According to PBE+rVV10L, SnGe [R-3m] (+1.5% uniaxial strain along [11-20]) has a N(E) within ~0.2 eV of E_F of 0.064 states/eV per atom. According to r²SCAN, boron arsenide (BAs) [F-43m, #216] (at the lattice parameters of BP) has a m_e* of 0.28 m₀.